HgCd3GeTe6 [P-421m] | Boltzmann equation in r2SCAN | wave-like tunneling fraction of the lattice thermal conductivity at 300 K from the Boltzmann transport equation with r2SCAN: 8.66 % | lattice thermal conductivity anisotropy ratio κ_max/κ_min at 300 K (BTE, r2SCAN): 1.15 | lowest principal lattice thermal conductivity at 300 K from the phonon Boltzmann equation with r2SCAN force constants: 1.06 W/(m·K) | mean relative phonon linewidth at 300 K (BTE, r2SCAN): 2.90 % | directionally averaged lattice contribution to the thermal conductivity at 300 K (DFT, r2SCAN): 1.17 W/(m·K)
BeCdSn2P4 [I-4] | Boltzmann equation in r2SCAN | wave-like tunneling fraction of the lattice thermal conductivity at 300 K from the Boltzmann transport equation with r2SCAN: 0.28 % | lattice thermal conductivity anisotropy ratio κ_max/κ_min at 300 K (BTE, r2SCAN): 1.08 | lowest principal lattice thermal conductivity at 300 K from the phonon Boltzmann equation with r2SCAN force constants: 17.21 W/(m·K) | mean relative phonon linewidth at 300 K (BTE, r2SCAN): 0.54 % | directionally averaged lattice contribution to the thermal conductivity at 300 K (DFT, r2SCAN): 18.1 W/(m·K)
Bi4Ge3O12 [I-43d] | Boltzmann equation in r2SCAN | wave-like tunneling fraction of the lattice thermal conductivity at 300 K from the Boltzmann transport equation with r2SCAN: 22.00 % | lattice thermal conductivity anisotropy ratio κ_max/κ_min at 300 K (BTE, r2SCAN): 1.00 | κ_lat along the lowest-conductivity axis (T = 300 K, r²SCAN): 1.90 W/(m·K) | mean relative phonon linewidth at 300 K (BTE, r2SCAN): 2.85 % | κl,avg (300 K, phonon BTE, r2SCAN): 1.93 W/(m·K) [measured: thermal conductivity 2.59 W/(m K) (eulytine, single crystal, 300 K)]
Nb₂SiTe₄ [P1̄] | Boltzmann equation in r2SCAN+rVV10 | wave-like tunneling fraction of the lattice thermal conductivity at 300 K from the Boltzmann transport equation with r2SCAN: 0.75 % | lattice thermal conductivity anisotropy ratio κ_max/κ_min at 300 K (BTE, r2SCAN): 9.74 | lowest principal lattice thermal conductivity at 300 K from the phonon Boltzmann equation with r2SCAN force constants: 1.91 W/(m·K) | mean relative phonon linewidth at 300 K (BTE, r2SCAN): 0.74 % | mean phonon thermal conductivity κph at 300 K calculated using r2SCAN with van der Waals corrections: 12.7 W/(m·K)
InAs | Boltzmann equation in r2SCAN+rVV10 | wave-like tunneling fraction of the lattice thermal conductivity at 300 K from the Boltzmann transport equation with r2SCAN: 1.00 % | lattice thermal conductivity anisotropy ratio κ_max/κ_min at 300 K (BTE, r2SCAN): 1.00 | lowest principal lattice thermal conductivity at 300 K from the phonon Boltzmann equation with r2SCAN force constants: 26.85 W/(m·K) | mean relative phonon linewidth at 300 K (BTE, r2SCAN): 1.00 % | mean phonon thermal conductivity κph at 300 K calculated using r2SCAN with van der Waals corrections: 26.9 W/(m·K) [measured: thermal conductivity 0.273 W/(cm K) (300 K, lattice part)]
BeSnSb₂ [I4̄2d] | Boltzmann equation in r2SCAN+rVV10 | wave-like tunneling fraction of the lattice thermal conductivity at 300 K from the Boltzmann transport equation with r2SCAN: 0.43 % | lattice thermal conductivity anisotropy ratio κ_max/κ_min at 300 K (BTE, r2SCAN): 1.15 | lowest principal lattice thermal conductivity at 300 K from the phonon Boltzmann equation with r2SCAN force constants: 18.27 W/(m·K) | mean relative phonon linewidth at 300 K (BTE, r2SCAN): 0.45 % | κl,avg (300 K, phonon BTE, r2SCAN): 20.07 W/(m·K)
LuBeCrO₄ [Pnma] | Boltzmann equation in r2SCAN | wave-like tunneling fraction of the lattice thermal conductivity at 300 K from the Boltzmann transport equation with r2SCAN: 4.99 % | mean relative phonon linewidth at 300 K (BTE, r2SCAN): 1.87 %
CsGaP₂ [P2₁2₁2₁] | Boltzmann equation in r2SCAN | wave-like tunneling fraction of the lattice thermal conductivity at 300 K from the Boltzmann transport equation with r2SCAN: 4.18 % | lattice thermal conductivity anisotropy ratio κ_max/κ_min at 300 K (BTE, r2SCAN): 2.96 | lowest principal lattice thermal conductivity at 300 K from the phonon Boltzmann equation with r2SCAN force constants: 0.63 W/(m·K) | mean relative phonon linewidth at 300 K (BTE, r2SCAN): 1.50 % | κl,avg (300 K, phonon BTE, r2SCAN): 1.43 W/(m·K)
MgSi₂P₂Cl₂ [R3m] | Boltzmann equation in r2SCAN+rVV10 | wave-like tunneling fraction of the lattice thermal conductivity at 300 K from the Boltzmann transport equation with r2SCAN: 1.00 % | r2SCAN+rVV10 anisotropy ratio (max/min) of the lattice thermal conductivity at 300 K: 46.0 | lowest principal lattice thermal conductivity at 300 K from the phonon Boltzmann equation with r2SCAN force constants: 1.00 W/(m·K) | mean phonon Γ/ω (r2SCAN+vdW, 300 K): 1.1 % | κl,avg (300 K, phonon BTE, r2SCAN): 30.91 W/(m·K)
Al₄Rh₂O₉ [P6₃/mcm] | Boltzmann equation in r2SCAN | wave-like tunneling fraction of the lattice thermal conductivity at 300 K from the Boltzmann transport equation with r2SCAN: 2.36 % | lattice thermal conductivity anisotropy ratio κ_max/κ_min at 300 K (BTE, r2SCAN): 1.47 | lowest principal lattice thermal conductivity at 300 K from the phonon Boltzmann equation with r2SCAN force constants: 23.90 W/(m·K) | mean relative phonon linewidth at 300 K (BTE, r2SCAN): 0.85 % | directionally averaged lattice contribution to the thermal conductivity at 300 K (DFT, r2SCAN): 31.3 W/(m·K)
BaCd₂Sb₂ [P3̄m1] | Boltzmann equation in r2SCAN | wave-like tunneling fraction of the lattice thermal conductivity at 300 K from the Boltzmann transport equation with r2SCAN: 3.02 % | lattice thermal conductivity anisotropy ratio κ_max/κ_min at 300 K (BTE, r2SCAN): 1.74 | lowest principal lattice thermal conductivity at 300 K from the phonon Boltzmann equation with r2SCAN force constants: 1.70 W/(m·K) | mean relative phonon linewidth at 300 K (BTE, r2SCAN): 2.89 % | directionally averaged lattice contribution to the thermal conductivity at 300 K (DFT, r2SCAN): 2.54 W/(m·K)
Ag₂InGaTe₂Se₂ [Pc] | Boltzmann equation in r2SCAN | wave-like tunneling fraction of the lattice thermal conductivity at 300 K from the Boltzmann transport equation with r2SCAN: 10.57 % | lattice thermal conductivity anisotropy ratio κ_max/κ_min at 300 K (BTE, r2SCAN): 1.14 | lowest principal lattice thermal conductivity at 300 K from the phonon Boltzmann equation with r2SCAN force constants: 0.92 W/(m·K) | mean relative phonon linewidth at 300 K (BTE, r2SCAN): 4.90 % | κl,avg (300 K, phonon BTE, r2SCAN): 0.98 W/(m·K)
RbGaSi7P2 [Pm] | Boltzmann equation in r2SCAN | wave-like tunneling fraction of the lattice thermal conductivity at 300 K from the Boltzmann transport equation with r2SCAN: 1.92 % | r2SCAN average phonon linewidth-to-frequency ratio at 300 K: 0.6 %
LiGaGe₂Si₅As₂ [P2₁/m] | Boltzmann equation in r2SCAN+rVV10 | wave-like tunneling fraction of the lattice thermal conductivity at 300 K from the Boltzmann transport equation with r2SCAN: 8.99 % | r2SCAN+rVV10 anisotropy ratio (max/min) of the lattice thermal conductivity at 300 K: 6.8 | κ_lat along the lowest-conductivity axis (T = 300 K, r2SCAN+rVV10): 0.76 W/(m·K) | mean phonon Γ/ω (r2SCAN+vdW, 300 K): 3.2 % | κl,avg (300 K, phonon BTE, r2SCAN): 3.41 W/(m·K)
2H delafossite CuAlO₂ | Boltzmann equation in r2SCAN | wave-like tunneling fraction of the lattice thermal conductivity at 300 K from the Boltzmann transport equation with r2SCAN: 0.35 % | lattice thermal conductivity anisotropy ratio κ_max/κ_min at 300 K (BTE, r2SCAN): 1.41 | lowest principal lattice thermal conductivity at 300 K from the phonon Boltzmann equation with r2SCAN force constants: 56.22 W/(m·K) | mean relative phonon linewidth at 300 K (BTE, r2SCAN): 1.70 % | κl,avg (300 K, phonon BTE, r2SCAN): 63.85 W/(m·K) | direction-averaged κL (r2SCAN, 300 K, 20 nm grains): 16.3 W/(m·K) [measured: CuAlO2 (delafossite, R-3m): thermal conductivity 3.5 W/(m K) (298 K)]
PtSiS [Pbca] | Boltzmann equation in r2SCAN+rVV10 | wave-like tunneling fraction of the lattice thermal conductivity at 300 K from the Boltzmann transport equation with r2SCAN: 0.00 % | lattice thermal conductivity anisotropy ratio κ_max/κ_min at 300 K (BTE, r2SCAN): 2.01 | lowest principal lattice thermal conductivity at 300 K from the phonon Boltzmann equation with r2SCAN force constants: 20.74 W/(m·K) | mean relative phonon linewidth at 300 K (BTE, r2SCAN): 0.30 % | mean phonon thermal conductivity κph at 300 K calculated using r2SCAN with van der Waals corrections: 32.8 W/(m·K)
CsInSi₇Te₁₂ [P1] | Boltzmann equation in r2SCAN | wave-like tunneling fraction of the lattice thermal conductivity at 300 K from the Boltzmann transport equation with r2SCAN: 56.75 % | lattice thermal conductivity anisotropy ratio κ_max/κ_min at 300 K (BTE, r2SCAN): 1.13 | lowest principal lattice thermal conductivity at 300 K from the phonon Boltzmann equation with r2SCAN force constants: 0.15 W/(m·K) | mean relative phonon linewidth at 300 K (BTE, r2SCAN): 6.18 % | directionally averaged lattice contribution to the thermal conductivity at 300 K (DFT, r2SCAN): 0.16 W/(m·K)
ZnGa₂SnP₄ [Pc] | Boltzmann equation in r2SCAN+rVV10 | wave-like tunneling fraction of the lattice thermal conductivity at 300 K from the Boltzmann transport equation with r2SCAN: 0.23 % | lattice thermal conductivity anisotropy ratio κ_max/κ_min at 300 K (BTE, r2SCAN): 1.11 | lowest principal lattice thermal conductivity at 300 K from the phonon Boltzmann equation with r2SCAN force constants: 46.08 W/(m·K) | mean relative phonon linewidth at 300 K (BTE, r2SCAN): 0.42 % | mean phonon thermal conductivity κph at 300 K calculated using r2SCAN with van der Waals corrections: 47.9 W/(m·K)
BeGaNS [Pca2₁] | Boltzmann equation in r2SCAN | wave-like tunneling fraction of the lattice thermal conductivity at 300 K from the Boltzmann transport equation with r2SCAN: 0.29 % | lattice thermal conductivity anisotropy ratio κ_max/κ_min at 300 K (BTE, r2SCAN): 1.65 | lowest principal lattice thermal conductivity at 300 K from the phonon Boltzmann equation with r2SCAN force constants: 33.74 W/(m·K) | mean relative phonon linewidth at 300 K (BTE, r2SCAN): 0.33 % | κl,avg (300 K, phonon BTE, r2SCAN): 45.09 W/(m·K) | direction-averaged κL (r2SCAN, 300 K, 20 nm grains): 6.91 W/(m·K)
chalcopyrite-type ZnSiP₂ | Boltzmann equation in r2SCAN | wave-like tunneling fraction of the lattice thermal conductivity at 300 K from the Boltzmann transport equation with r2SCAN: 1.00 % | lattice thermal conductivity anisotropy ratio κ_max/κ_min at 300 K (BTE, r2SCAN): 1.01 | lowest principal lattice thermal conductivity at 300 K from the phonon Boltzmann equation with r2SCAN force constants: 27.56 W/(m·K) | mean relative phonon linewidth at 300 K (BTE, r2SCAN): 0.60 % | κl,avg (300 K, phonon BTE, r2SCAN): 27.67 W/(m·K) | direction-averaged κL (r2SCAN, 300 K, 20 nm grains): 3.5 W/(m·K)
Au3InO6 [R-3] | Boltzmann equation in r2SCAN | wave-like tunneling fraction of the lattice thermal conductivity at 300 K from the Boltzmann transport equation with r2SCAN: 1.26 % | lattice thermal conductivity anisotropy ratio κ_max/κ_min at 300 K (BTE, r2SCAN): 2.88 | lowest principal lattice thermal conductivity at 300 K from the phonon Boltzmann equation with r2SCAN force constants: 9.92 W/(m·K) | mean relative phonon linewidth at 300 K (BTE, r2SCAN): 0.90 % | κl,avg (300 K, phonon BTE, r2SCAN): 16.14 W/(m·K)
distorted-rutile NbO₂ [I4₁/a] | Boltzmann equation in r2SCAN | wave-like tunneling fraction of the lattice thermal conductivity at 300 K from the Boltzmann transport equation with r2SCAN: 18.31 % | mean relative phonon linewidth at 300 K (BTE, r2SCAN): 2.36 %
Ba₂SrO₃ [Immm] | Boltzmann equation in r2SCAN | wave-like tunneling fraction of the lattice thermal conductivity at 300 K from the Boltzmann transport equation with r2SCAN: 11.21 % | lattice thermal conductivity anisotropy ratio κ_max/κ_min at 300 K (BTE, r2SCAN): 1.21 | κ_lat along the lowest-conductivity axis (T = 300 K, r²SCAN): 2.50 W/(m·K) | mean relative phonon linewidth at 300 K (BTE, r2SCAN): 7.70 % | κl,avg (300 K, phonon BTE, r2SCAN): 2.71 W/(m·K)
BeSe [P6₃mc] | Boltzmann equation in r2SCAN+rVV10 | wave-like tunneling fraction of the lattice thermal conductivity at 300 K from the Boltzmann transport equation with r2SCAN: 0.12 % | lattice thermal conductivity anisotropy ratio κ_max/κ_min at 300 K (BTE, r2SCAN): 1.27 | lowest principal lattice thermal conductivity at 300 K from the phonon Boltzmann equation with r2SCAN force constants: 66.05 W/(m·K) | mean relative phonon linewidth at 300 K (BTE, r2SCAN): 0.18 % | mean phonon thermal conductivity κph at 300 K calculated using r2SCAN with van der Waals corrections: 78.1 W/(m·K)